{"compound": "tetragonal GeO₂", "system": "Si_Ge–Ga_Ge center, charge 0, spin 1/2, about Cs symmetry, nucleus: Si with 6 O at 1.74 to 1.84 Å, part of the defect, 1.84 Å from the atom with the most spin", "method": "DD-PBE0 on HSE06 geometries", "N↑ − N↓ in the atom's Voronoi cell [electrons]": -0.011}
{"compound": "sinoite (Si₂N₂O)", "system": "vanadium atom occupying a Si lattice site, charge 0, spin 1/2, about C1 symmetry, nucleus: Si with 1 O at 1.62 Å and 3 N at 1.71 to 1.73 Å, 3.07 Å from the atom with the most spin", "method": "hybrid DFT (HSE06)", "N↑ − N↓ in the atom's Voronoi cell [electrons]": 0.003, "integrated s spin density inside the atomic PAW sphere [electrons]": 0.001, "net p-electron spin within the atom's projector augmented-wave sphere [electrons]": 0.001, "d-orbital spin population in the atom's PAW sphere [electrons]": 0.001}
{"compound": "β-Si₃N₄", "space_group": "P6₃/m", "system": "point defect Nb_Si, charge -1, spin 1, about Cs symmetry, nucleus: Si with 4 N at 1.66 to 1.76 Å, 3.03 Å from the atom with the most spin, mean of 2 alike", "method": "r2SCAN on HSE06 geometries", "N↑ − N↓ in the atom's Voronoi cell [electrons]": 0.019}
{"compound": "alpha-quartz SiO2", "space_group": "P3221", "system": "C on Si's site next to interstitial K, charge 0, spin 1/2, about C1 symmetry, nucleus: Si with 4 O at 1.60 to 1.64 Å, 2.67 Å from the atom with the most spin", "method": "hybrid DFT (HSE06)", "N↑ − N↓ in the atom's Voronoi cell [electrons]": 0.004, "integrated s spin density inside the atomic PAW sphere [electrons]": 0.001, "net p-electron spin within the atom's projector augmented-wave sphere [electrons]": 0.002, "d-orbital spin population in the atom's PAW sphere [electrons]": 0.001}
{"compound": "zinc-blende GaAs", "system": "point defect Tiᵢ, charge +2, spin 1, about C3v symmetry, nucleus: Ga with 4 As at 2.38 to 2.56 Å and 1 Ti at 2.66 Å, 2.66 Å from the atom with the most spin, mean of 3 alike", "method": "DD-PBE0 on HSE06 geometries", "N↑ − N↓ in the atom's Voronoi cell [electrons]": 0.029}
{"compound": "2H-AlN", "system": "vanadium atom occupying an Al lattice site, charge -1, spin 3/2, about C1 symmetry, nucleus: Al with 4 N at 1.86 to 1.91 Å, 3.03 Å from the atom with the most spin", "method": "hybrid DFT (HSE06)", "N↑ − N↓ in the atom's Voronoi cell [electrons]": 0.006, "integrated s spin density inside the atomic PAW sphere [electrons]": 0.001, "net p-electron spin within the atom's projector augmented-wave sphere [electrons]": 0.001, "d-orbital spin population in the atom's PAW sphere [electrons]": 0.001}
{"compound": "diamond cubic Si", "space_group": "Fd3̄m", "system": "Se_Si–Au_Si center, charge +1, spin 1, about C3v symmetry, nucleus: Si with 4 Si at 2.34 to 2.36 Å, 3.86 Å from the atom with the most spin, mean of 6 alike", "method": "DD-PBE0 on HSE06 geometries", "remark": "the ground state is unsure", "N↑ − N↓ in the atom's Voronoi cell [electrons]": 0.043}
{"compound": "3C-SiC", "space_group": "F4̄3m", "system": "C_Si–B_Si center, 3C polytype, charge 0, spin 1/2, about Cs symmetry, nucleus: Si with 4 C at 1.87 to 1.91 Å, 1.91 Å from the atom with the most spin, mean of 2 alike", "method": "r2SCAN on HSE06 geometries", "N↑ − N↓ in the atom's Voronoi cell [electrons]": 0.004}
{"compound": "HfO₂", "space_group": "Pca2₁", "system": "N_O–N_O center, charge +3, spin 1/2, on the O site with 3 Hf at a mean 2.10 Å and the O site with 4 Hf at a mean 2.18 Å, about C1 symmetry, nucleus: O with 3 Hf at 1.96 to 2.12 Å, 3.06 Å from the atom with the most spin", "method": "r2SCAN on HSE06 geometries", "remark": "the electron may be partly the host's own", "N↑ − N↓ in the atom's Voronoi cell [electrons]": 0.027}
{"compound": "HfSiO4", "space_group": "I41/amd", "system": "Si on Hf's site next to a vacancy of Hf, charge 0, spin 1, about C1 symmetry, nucleus: Hf with 8 O at 1.99 to 2.37 Å, 2.37 Å from the atom with the most spin", "method": "DD-PBE0 on HSE06 geometries", "N↑ − N↓ in the atom's Voronoi cell [electrons]": -0.009}
{"compound": "α-Ge", "system": "vanadium in an interstitial position, at the measured lattice, charge +2, spin 3/2, about Td symmetry, nucleus: Ge with 4 Ge at 2.44 to 2.45 Å, 6.19 Å from the atom with the most spin, mean of 12 alike", "method": "DD-PBE0 on HSE06 geometries", "N↑ − N↓ in the atom's Voronoi cell [electrons]": 0.003}
{"compound": "monoclinic ZrO₂", "space_group": "P2₁/c", "system": "point defect Nb_Zr, charge -1, spin 1, about C1 symmetry, nucleus: Nb with 7 O at 2.11 to 2.28 Å, part of the defect and with the most spin", "method": "DD-PBE0 on HSE06 geometries", "N↑ − N↓ in the atom's Voronoi cell [electrons]": 1.447}